Within rev-vdW-DF2, the band of the Ge-H stretch of GeH bonded to Ge and two Si (one mode per cell) at the reacting site before the step GeH3* → GeH* + H2(g) (at two bonded surface atoms (Ge-GeH3 and Ge-H)) on otherwise H-covered Si(110) (1.3 nm² cell) is found to have an average interatomic distance in the bonds that stretch of 1.556 Å. The band of the antisymmetric C-H stretch of CH3 bonded to N (the highest in wavenumber of 3 such; one mode per cell) at the reacting site after the step N-H* + HfCp(NMe2)3 → N-Hf(C5H5)(NMe2)2* + HNMe2 on β-Si3N4(0001) with surface densities of 6.0 nm⁻² for NH2 and 6.0 nm⁻² for NH (1.5 nm² per periodic cell) was studied in rev-vdW-DF2 (remark: the product may have lower forms), where its average interatomic distance in the bonds that stretch equals 1.100 Å. The band of the antisymmetric N-H stretch of weakly hydrogen-bonded NH2 bonded to Si (7 modes per cell) at the reacting site before the step N-H* + HfCl4 → N-HfCl3* + HCl on α-cristobalite SiO2(101) with 4.9 NH2 per nm² (1.6 nm² cell) was studied in rev-vdW-DF2 (remark: one of several forms of this termination), where its average interatomic distance in the bonds that stretch equals 1.020 Å. The band of the Ge-H stretch of GeH bonded to three Ge (one mode per cell) at the reacting site before the step SiH4(g) → SiH3* + H* (at two bonded surface atoms (bare Ge and bare Ge)) on otherwise H-covered Ge(110) (1.4 nm² cell) was studied in rev-vdW-DF2, where its average interatomic distance in the bonds that stretch equals 1.566 Å.